compound; system; theory; remark; free-surface segregation energy from its most stable form, off the lattice sites beside an empty Cu site, in bulk CuAl2 (negative if bound) (solute on the CuAl2 fracture surface) [eV]
Cl on the Cu site at the metastable θ-CuAl2(001) (Al-terminated)‖WC-type TaN(0001) (Ta-terminated) coincidence interface; areal solute density 1/1.08 nm⁻², commensurate 3:15 surface cells, θ = 15°, ε(TaN) = 0.1%, -3.7%; r2SCAN; "not checked against measurements; an idealized interface, with no sites tried inside the TaN; the clean interface may be only metastable; may depend strongly on the coverage; the fracture surfaces are metastable; the host has moments that may be an artifact; the conductor would break within itself first"; -5.35